Computed values

| formula | symmetry | system | theory | result | observed |
|---|---|---|---|---|---|
| B3 AlSb | - | - | AFQMC | cohesive energy of the solid 3.478 eV per atom | cohesive energy 165 kcal/mol (zincblende) |
| monoclinic AgCuN2 | No. 12 | - | DFT-LDA | DOS within ~0.2 eV of EF 0.515 states/eV per atom; average band velocity magnitude at EF 3.482 10⁵ m/s | - |
| monoclinic MoAs2 | No. 12 | uniaxial [001] strain of +4.5% | MACE-MPA-0 (machine-learned potential) | energy relative to the unstrained structure 24.05 meV/atom; σ_uniaxial (tensile > 0) 9.899 GPa | - |
| tetragonal ScInAl2N4 | No. 115 | - | HSE06 hybrid DFT | ΔHf -1.11 eV per atom | - |